At the hybrid DFT (HSE06) level, Ca on Ga's site next to Fe on Ga's site in wurtzite GaN (P63mc) (charge 0, spin 2, about Cs symmetry, nucleus: Ga with 4 N at 1.94 to 1.96 Å, 3.21 Å from the atom with the most spin, mean of 2 alike) shows a ⁶⁹Ga quadrupole coupling constant of 7.72 MHz, a η_EFG of 0.46, an atomic spin population (Voronoi partitioning) of 0.012 electrons, an atomic s spin population ρ_s (PAW sphere) of 0.002 electrons, a p-orbital spin population in the atom's PAW sphere of 0.007 electrons and a N_d↑ − N_d↓ in the atom's PAW sphere of 0.004 electrons.

At the r2SCAN on HSE06 geometries level, a pair made of C at the O position and Zn at the Ga position in β-Ga2O3 (C2/m, no. 12) (charge 0, spin 1/2, on the Ga site with 4 O at a mean 1.84 Å and the O site with 3 Ga at a mean 1.87 Å, about C1 symmetry, nucleus: Ga with 4 O at 1.80 to 2.00 Å, 2.8 Å from the atom with the most spin) shows a ⁶⁹Ga quadrupole coupling constant of 48.1 MHz and an atomic spin population (Voronoi partitioning) of 0.013 electrons.

According to PBEsol on HSE06 geometries, a pair made of Ga at the Al position and Zr at the Al position in corundum (Al2O3) (charge 0, spin 1/2, about C1 symmetry, nucleus: Ga with 6 O at 1.89 to 2.08 Å, part of the defect, 2.85 Å from the atom with the most spin) (remark: this charge is never the stable one) has a ⁶⁹Ga quadrupole coupling constant of 12.4 MHz and an atomic spin population (Voronoi partitioning) of 0.003 electrons.

According to DD-PBE0 on HSE06 geometries, Rh on Ga's site in InGaZnO4 (P2/m) (Ga and Zn ordered in rows, charge 0, spin 1, about Cs symmetry, nucleus: Ga with 5 O at 1.90 to 2.08 Å, 3.07 Å from the atom with the most spin) has a ⁶⁹Ga quadrupole coupling constant of 9.42 MHz and an atomic spin population (Voronoi partitioning) of -0.002 electrons.